DFT results

We ran r2SCAN meta-GGA on HfVSi [P4/nmm] and found that its shortest V–Si distance is 2.54 Å and its shortest Hf–Si distance is 2.70 Å.
When rhombohedral Ca-Pd-Zn-Al compound CaPd₄ZnAl₂ [R3̄m] is calculated with r2SCAN meta-GGA, the shortest Pd–Zn distance is 2.46 Å, the shortest Pd–Al distance is 2.57 Å and the shortest Ca–Pd distance is 3.04 Å.
When Cr2NiRh5 [I4/mmm] is calculated with r2SCAN meta-GGA, the shortest Cr–Rh distance is 2.65 Å, the shortest Ni–Rh distance is 2.65 Å and the shortest Rh–Rh distance is 2.65 Å.
When hexagonal titanium tantalum aluminum carbide Ti₂TaAlC₂ [P6₃/mmc] is calculated with r2SCAN meta-GGA, the shortest Ti–C distance is 2.09 Å, the shortest Ta–C distance is 2.23 Å and the shortest Ti–Al distance is 2.87 Å.
We ran r2SCAN+rVV10 on monoclinic thallium cerium tin telluride Tl₂CeSnTe₄ [P2/m] and found that its shortest Sn–Te distance is 3.12 Å, its shortest Ce–Te distance is 3.13 Å and its shortest Tl–Te distance is 3.38 Å.
We ran r2SCAN meta-GGA on orthorhombic lead titanate (PbTiO₃) [Imma] and found that its shortest Ti–O distance is 1.97 Å and its shortest Pb–O distance is 2.67 Å.
When LiPbAuSe2 [P2/c] is calculated with r2SCAN+rVV10, the shortest Au–Se distance is 2.42 Å, the shortest Li–Se distance is 2.72 Å and the shortest Pb–Se distance is 2.97 Å.
When tetragonal magnesium zinc chromium nitride Mg₂ZnCrN₄ [I4̄2m] is calculated with r2SCAN meta-GGA, the shortest Cr–N distance is 1.74 Å, the shortest Mg–N distance is 2.05 Å and the shortest Zn–N distance is 2.06 Å.